{"compound": "Cd2SrCs2Te4", "space_group": "C2/m", "method": "r²SCAN+rVV10", "vibrational contribution to the free energy at 50 K [meV per atom]": 13, "vibrational contribution to the free energy at 100 K [meV per atom]": 3, "vibrational contribution to the free energy at 200 K [meV per atom]": -32, "vibrational contribution to the free energy at 298 K [meV per atom]": -79, "vibrational contribution to the free energy at 600 K [meV per atom]": -268, "vibrational contribution to the free energy at 1000 K [meV per atom]": -579}
{"compound": "ScCuAgF6", "space_group": "C2/c", "method": "DFT (r2SCAN)", "vibrational contribution to the free energy at 50 K [meV per atom]": 45, "vibrational contribution to the free energy at 100 K [meV per atom]": 41, "vibrational contribution to the free energy at 200 K [meV per atom]": 25, "vibrational contribution to the free energy at 298 K [meV per atom]": 0.0, "vibrational contribution to the free energy at 600 K [meV per atom]": -118, "vibrational contribution to the free energy at 1000 K [meV per atom]": -332}
{"compound": "ZnHgMg2S4", "space_group": "I-42m", "method": "DFT (r2SCAN)", "vibrational contribution to the free energy at 50 K [meV per atom]": 39, "vibrational contribution to the free energy at 100 K [meV per atom]": 35, "vibrational contribution to the free energy at 200 K [meV per atom]": 18, "vibrational contribution to the free energy at 298 K [meV per atom]": -9, "vibrational contribution to the free energy at 600 K [meV per atom]": -134, "vibrational contribution to the free energy at 1000 K [meV per atom]": -358}
{"compound": "half-Heusler ZnLiN", "method": "DFT (r2SCAN)", "vibrational contribution to the free energy at 50 K [meV per atom]": 68, "vibrational contribution to the free energy at 100 K [meV per atom]": 66, "vibrational contribution to the free energy at 200 K [meV per atom]": 59, "vibrational contribution to the free energy at 298 K [meV per atom]": 44, "vibrational contribution to the free energy at 600 K [meV per atom]": -37, "vibrational contribution to the free energy at 1000 K [meV per atom]": -201}
{"compound": "Co2Y3Ge3", "space_group": "Cmcm", "method": "DFT (r2SCAN)", "vibrational contribution to the free energy at 50 K [meV per atom]": 29, "vibrational contribution to the free energy at 100 K [meV per atom]": 26, "vibrational contribution to the free energy at 200 K [meV per atom]": 7, "vibrational contribution to the free energy at 298 K [meV per atom]": -23, "vibrational contribution to the free energy at 600 K [meV per atom]": -158, "vibrational contribution to the free energy at 1000 K [meV per atom]": -397}
{"compound": "Ta2NiMg2O8", "space_group": "C2/c", "method": "r²SCAN+U", "vibrational contribution to the free energy at 50 K [meV per atom]": 72, "vibrational contribution to the free energy at 100 K [meV per atom]": 70, "vibrational contribution to the free energy at 200 K [meV per atom]": 63, "vibrational contribution to the free energy at 298 K [meV per atom]": 48, "vibrational contribution to the free energy at 600 K [meV per atom]": -31, "vibrational contribution to the free energy at 1000 K [meV per atom]": -192}
{"compound": "hexagonal Pd2Ge", "method": "DFT (r2SCAN)", "vibrational contribution to the free energy at 50 K [meV per atom]": 25, "vibrational contribution to the free energy at 100 K [meV per atom]": 20, "vibrational contribution to the free energy at 200 K [meV per atom]": -3, "vibrational contribution to the free energy at 298 K [meV per atom]": -38, "vibrational contribution to the free energy at 600 K [meV per atom]": -188, "vibrational contribution to the free energy at 1000 K [meV per atom]": -446}
{"compound": "MgAs2F12", "space_group": "P-1", "method": "r²SCAN+rVV10", "vibrational contribution to the free energy at 50 K [meV per atom]": 67, "vibrational contribution to the free energy at 100 K [meV per atom]": 65, "vibrational contribution to the free energy at 200 K [meV per atom]": 54, "vibrational contribution to the free energy at 298 K [meV per atom]": 37, "vibrational contribution to the free energy at 600 K [meV per atom]": -53, "vibrational contribution to the free energy at 1000 K [meV per atom]": -227}
{"compound": "BiBaSbO6", "space_group": "P-31c", "method": "DFT (r2SCAN)", "vibrational contribution to the free energy at 50 K [meV per atom]": 62, "vibrational contribution to the free energy at 100 K [meV per atom]": 59, "vibrational contribution to the free energy at 200 K [meV per atom]": 47, "vibrational contribution to the free energy at 298 K [meV per atom]": 28, "vibrational contribution to the free energy at 600 K [meV per atom]": -69, "vibrational contribution to the free energy at 1000 K [meV per atom]": -253}
{"compound": "Al2SnTe", "space_group": "I-42d", "method": "r²SCAN+rVV10", "vibrational contribution to the free energy at 50 K [meV per atom]": 33, "vibrational contribution to the free energy at 100 K [meV per atom]": 28, "vibrational contribution to the free energy at 200 K [meV per atom]": 8, "vibrational contribution to the free energy at 298 K [meV per atom]": -23, "vibrational contribution to the free energy at 600 K [meV per atom]": -160, "vibrational contribution to the free energy at 1000 K [meV per atom]": -401}
{"compound": "CePO4", "space_group": "P6222", "method": "r²SCAN+U", "vibrational contribution to the free energy at 50 K [meV per atom]": 84, "vibrational contribution to the free energy at 100 K [meV per atom]": 83, "vibrational contribution to the free energy at 200 K [meV per atom]": 73, "vibrational contribution to the free energy at 298 K [meV per atom]": 57, "vibrational contribution to the free energy at 600 K [meV per atom]": -26, "vibrational contribution to the free energy at 1000 K [meV per atom]": -187}
{"compound": "Ga2FeZr6", "space_group": "P-62m", "method": "DFT (r2SCAN)", "vibrational contribution to the free energy at 50 K [meV per atom]": 26, "vibrational contribution to the free energy at 100 K [meV per atom]": 22, "vibrational contribution to the free energy at 200 K [meV per atom]": 1, "vibrational contribution to the free energy at 298 K [meV per atom]": -32, "vibrational contribution to the free energy at 600 K [meV per atom]": -175, "vibrational contribution to the free energy at 1000 K [meV per atom]": -425}